Calculated properties

| Compound | System | Theory | Remark | Result |
|---|---|---|---|---|
| aqueous oxidation of an edge SiH(OH)-Si linkage in an H-terminated 10-atom Si cluster that represents the (100) surface, by peracetic acid in the presence of HF | 3 extra explicit water molecules, etchant 1 M with components pre-complexed, non-lowest alternative, multi-step oxidation | PBE0-D3(BJ)/SMD//B3LYP-D4 | this method missed its lab check | ΔG‡(25 °C, largest rise from reactants or any earlier minimum) 78.8 kJ/mol |
| Al(OH)2(H2O)-SbH2 + H2O2 reaction in water (Al–Sb bond oxidation, cluster model of AlSb) | 3 extra explicit H2O, [etchant] = 1 M, multistep oxidation pathway | ωB97M-V/SMD//B3LYP-D4 | this method missed its lab check; the metal has fewer neighbors than in many solids, so may react far more easily than its film; the metal may hold too few waters; ωB97M-V's barriers on metals are below measured ones | ΔG‡(25 °C, largest rise from reactants or any earlier minimum) 36.9 kJ/mol; per-bond log10 TST rate (rate in s⁻¹) for 1 M etchant at T = 25 °C 6.3 |
| aqueous cleavage of the Sn-O bond of Sn(CH3)(OH)2-OSn(OH)2CH3 (a cluster model of a tin-oxo resist) by F⁻ | 3 additional explicit water molecules, 1 M etchant, pathway in which the metal first binds the incoming group | r2SCAN-D4/SMD//B3LYP-D4 | this method missed its lab check; the metal has fewer neighbors than in many solids, so may react far more easily than its film; the metal may hold too few waters; ωB97M-V's barriers on metals are below measured ones; forms with a further bridge, which can be much lower, were left out | ΔG‡(25 °C, largest rise from reactants or any earlier minimum) 30.1 kJ/mol; per-bond log10 TST rate (rate in s⁻¹) for 1 M etchant at T = 25 °C 7.5 |
| Si–N bond cleavage in the silicon nitride cluster model Si(NHSiH3)(NH2)2-NHSiH3 by F⁻ with NH4⁺ in aqueous solution | 1 M pre-complexed etchant, +3 explicit H2O, associative route | ωB97M-V/SMD//B3LYP-D4 | this method missed its lab check; probably overstates the barrier, as another protonated group would leave first; ωB97M-V's Si-N barriers are far below those from measured etch rates | maximum Gibbs energy rise from the reactants or any on- or off-path minimum to a later transition state at 25 °C 57.5 kJ/mol; log10 of the pseudo-first-order Eyring rate constant per bond in s⁻¹ at 25 °C and 1 mol/L preassociated etchant 2.7 |
| aqueous-phase scission of the silicon–oxygen bond in SiF3-OSiH3 (a molecular model for SiO2) by NH3 | 3 additional explicit water molecules, 1 M etchant, associative mechanism | ωB97M-V/SMD//B3LYP-D4 | this method missed its lab check; another of the molecules may react from a side branch more easily | ΔG‡(25 °C, largest rise from reactants or any earlier minimum) 35.2 kJ/mol; per-bond log10 TST rate (rate in s⁻¹) for 1 M etchant at T = 25 °C 6.6 |
| hydrolytic cleavage of the silicon–oxygen bond of the SiO2 model compound Si(OSiH3)(OH)2-OSiH3 by H2O in an aqueous medium | pure water, 2 explicit water molecules added, via the associative pathway | ωB97M-V/SMD//B3LYP-D4 | this method missed its lab check | ΔG‡(25 °C, largest rise from reactants or any earlier minimum) 90.6 kJ/mol; log10 of the reaction rate per bond in 1/s from the Eyring equation for pure water at 25 °C -3.1 |
| breaking of the Si-N bond of Si(OSiH3)3-NHSiH3 by a pair of HF in water (silicon oxynitride cluster model) | 1 M pre-complexed etchant, +3 explicit H2O, associative route | r2SCAN-D4/SMD//B3LYP-D4 | this method missed its lab check; ωB97M-V's Si-N barriers are far below those from measured etch rates | ΔG‡(25 °C, largest rise from reactants or any earlier minimum) 48.0 kJ/mol; log10 of the pseudo-first-order Eyring rate constant per bond in s⁻¹ at 25 °C and 1 mol/L preassociated etchant 4.4 |
| aqueous cleavage of the Si-H bond of Si(CH3)3-H (a cluster model of hydrogen-rich SiC or SiCO) by HF | 3 extra explicit H2O, [etchant] = 1 M, direct route, no adduct | DLPNO-CCSD(T)/CBS//B3LYP-D4 plus ωB97M-V/SMD solvation | this method missed its lab check | ΔG‡(25 °C, largest rise from reactants or any earlier minimum) 141.8 kJ/mol; per-bond log10 TST rate (rate in s⁻¹) for 1 M etchant at T = 25 °C -12.1 |
| aqueous-phase scission of the silicon–oxygen bond in Si(OH)2F-OSi(OH)3 (a molecular model for SiO2) by H3PO4 | 6 additional explicit water molecules, 1 M etchant, associative mechanism | ωB97M-V/C-PCM//B3LYP-D4 | this method missed its lab check | ΔG‡(25 °C, largest rise from reactants or any earlier minimum) 69.0 kJ/mol; per-bond log10 TST rate (rate in s⁻¹) for 1 M etchant at T = 25 °C 0.7 |
| aqueous Sc-O scission with H2O2 as the etching species (no O-O cleavage, ScCl2(H2O)-OSc(OH)2(H2O) cluster for Sc2O3) | 3 additional explicit waters, etchant concentration 1 mol L⁻¹, via initial coordination of the entering ligand to the metal, not the lowest route located | ωB97M-V/C-PCM//B3LYP-D4 | this method missed its lab check; the metal has fewer neighbors than in many solids, so may react far more easily than its film; the metal may hold too few waters; ωB97M-V's barriers on metals are below measured ones; forms with a further bridge, which can be much lower, were left out | ΔG‡(25 °C, largest rise from reactants or any earlier minimum) 74.2 kJ/mol |
| aqueous cleavage of the Ge-Si bond of Ge(OH)-Si at a corner of a ten-atom cage cut from silicon and capped with H, as on a (111) face, with Si elsewhere (a cluster model of SiGe) by F⁻ | 3 extra explicit H2O, [etchant] = 1 M, direct route, no adduct | LC-ωPBE-D3(BJ)/SMD//B3LYP-D4 | this method missed its lab check; ωB97M-V's barriers for Ge and SiGe are far above those from measured etch rates | ΔG‡(25 °C, largest rise from reactants or any earlier minimum) 167.5 kJ/mol; per-bond log10 TST rate (rate in s⁻¹) for 1 M etchant at T = 25 °C -16.5 |
| Cl⁻-mediated splitting of WO2(OH)-OWO2OH (WO3 model cluster) at its W–O bond under aqueous conditions | 3 additional explicit waters, etchant concentration 1 mol L⁻¹, via initial coordination of the entering ligand to the metal, not the lowest route located | LC-ωPBE-D3(BJ)/SMD//B3LYP-D4 | this method missed its lab check; the metal has fewer neighbors than in many solids, so may react far more easily than its film; the metal may hold too few waters; ωB97M-V's barriers on metals are below measured ones; forms with a further bridge, which can be much lower, were left out | ΔG‡(25 °C, largest rise from reactants or any earlier minimum) 47.0 kJ/mol |
| Si–Si bond rupture in aqueous medium with HF as the etching species (silicon represented by the cluster Si(OH)3–SiH2SiH3) | 3 additional explicit water molecules, 1 M etchant, associative mechanism | ωB97M-V/C-PCM//B3LYP-D4 | this method missed its lab check | ΔG‡(25 °C, largest rise from reactants or any earlier minimum) 73.7 kJ/mol; per-bond log10 TST rate (rate in s⁻¹) for 1 M etchant at T = 25 °C -0.1 |
| oxidation of the Si–Si bond in the silicon cluster model SiH(SiH3)2-SiH3 by HO2⁻ in aqueous solution | 1 explicit waters beyond the reactants, c(etchant) = 1 mol/L, multistep oxidation | r2SCAN-D4/SMD//B3LYP-D4 | this method missed its lab check; with so few waters the barrier may be far off | ΔG‡(25 °C, largest rise from reactants or any earlier minimum) 27.9 kJ/mol; per-bond log10 TST rate (rate in s⁻¹) for 1 M etchant at T = 25 °C 7.9 |
| aqueous cleavage of the Si-Si bond of SiH2(NH2)-SiH3 (a cluster model of silicon-rich nitride) by water | neat H₂O, 3 added explicit H₂O, associative route other than the lowest-lying one located | DLPNO-CCSD(T)/CBS//B3LYP-D4 plus ωB97M-V/SMD solvation | this method missed its lab check | ΔG‡(25 °C, largest rise from reactants or any earlier minimum) 84.5 kJ/mol |
| HF-mediated Si–N bond cleavage in the Si(OH)3-NH2 cluster model of SiN_x in water | no added explicit water, 1 mol L⁻¹ etchant, associative reaction path | PBE0-D3(BJ)/SMD//B3LYP-D4 | this method missed its lab check; ωB97M-V's Si-N barriers are far below those from measured etch rates | ΔG‡(25 °C, largest rise from reactants or any earlier minimum) 24.1 kJ/mol; per-bond log10 TST rate (rate in s⁻¹) for 1 M etchant at T = 25 °C 8.6 |
| the aqueous cleavage of the Si-C bond of Si(CH3)(OH)2-CH3 (a cluster model of a low-k organosilicate) by HF | 3 further explicit waters, etchant at 1 mol/L, a second alternative to the lowest path found, direct path with no adduct | LC-ωPBE-D3(BJ)/SMD//B3LYP-D4 | this method missed its lab check | ΔG‡(25 °C, largest rise from reactants or any earlier minimum) 171.7 kJ/mol |
| the aqueous cleavage of the Si-O bond of Si(OH)3-OC2H5 (a cluster model of deposited SiO2) by H3PO4 | 3 further explicit waters, etchant at 1 mol/L, an alternative to the lowest path found, associative path | LC-ωPBE-D3(BJ)/SMD//B3LYP-D4 | this method missed its lab check | ΔG‡(25 °C, largest rise from reactants or any earlier minimum) 62.7 kJ/mol |
| acid hydrolysis of the Si–O bond in the SiO2 cluster model SiF3-OSi(OH)3 by aqueous H3O⁺ | 6 additional explicit water molecules, 1 M etchant, associative mechanism | PBE0-D3(BJ)/SMD//B3LYP-D4 | this method missed its lab check; probably too high, as the hydronium must stay beside the bond | ΔG‡(25 °C, largest rise from reactants or any earlier minimum) 43.3 kJ/mol; per-bond log10 TST rate (rate in s⁻¹) for 1 M etchant at T = 25 °C 5.2 |
| F⁻-induced Si–N bond scission in SiF3-NHSiH3 (a cluster representing silicon nitride) in water | 2 additional explicit water molecules, 1 M etchant, associative mechanism | r2SCAN-D4/SMD//B3LYP-D4 | this method missed its lab check; ωB97M-V's Si-N barriers are far below those from measured etch rates | ΔG‡(25 °C, largest rise from reactants or any earlier minimum) 37.4 kJ/mol; per-bond log10 TST rate (rate in s⁻¹) for 1 M etchant at T = 25 °C 6.2 |
| aqueous oxidation of the Si-P bond of SiH2(OH)-PH2 (a cluster model of phosphorus-doped silicon) by H2O2 with HF | 3 additional explicit water molecules, 1 M preassociated etchant, stepwise oxidation | ωB97M-V/C-PCM//B3LYP-D4 | this method missed its lab check | ΔG‡(25 °C, largest rise from reactants or any earlier minimum) 93.6 kJ/mol; log10 of the pseudo-first-order Eyring rate constant per bond in s⁻¹ at 25 °C and 1 mol/L preassociated etchant -3.6 |
| Sn-O bond scission of SnF3-OSi(OH)3 by water in aqueous solution, as a cluster model of Sn silicate | hydrolysis pathway, in pure water, 3 extra water molecules treated explicitly | r2SCAN-D4/SMD//B3LYP-D4 | this method missed its lab check; the metal has fewer neighbors than in many solids, so may react far more easily than its film; the metal may hold too few waters; ωB97M-V's barriers on metals are below measured ones; forms with a further bridge, which can be much lower, were left out | ΔG‡(25 °C, largest rise from reactants or any earlier minimum) 62.9 kJ/mol; log10 of the reaction rate per bond in 1/s from the Eyring equation for pure water at 25 °C 1.8 |
| cleavage of the Ti–O bond by aqueous HF2⁻ in the Ti(OH)2F-OTi(OH)3 cluster model of TiO2 | 3 additional explicit water molecules, 1 M etchant, pathway in which the metal first binds the incoming group | ωB97M-V/SMD//B3LYP-D4 | this method missed its lab check; the metal has fewer neighbors than in many solids, so may react far more easily than its film; the metal may hold too few waters; ωB97M-V's barriers on metals are below measured ones; forms with a further bridge, which can be much lower, were left out | ΔG‡(25 °C, largest rise from reactants or any earlier minimum) 54.1 kJ/mol; per-bond log10 TST rate (rate in s⁻¹) for 1 M etchant at T = 25 °C 3.3 |
| scission of the Hf–O linkage in Hf(OH)3–OZr(OH)3 (cluster representing doped or mixed HfO2) by HF in the presence of H3O⁺ in water | 3 further explicit waters, etchant at 1 mol/L, its parts already together, a second alternative to the lowest path found, a path on which the metal first binds the new group | ωB97M-V/SMD//B3LYP-D4 | this method missed its lab check; the metal has fewer neighbors than in many solids, so may react far more easily than its film; the metal may hold too few waters; ωB97M-V's barriers on metals are below measured ones; forms with a further bridge, which can be much lower, were left out | ΔG‡(25 °C, largest rise from reactants or any earlier minimum) 60.2 kJ/mol |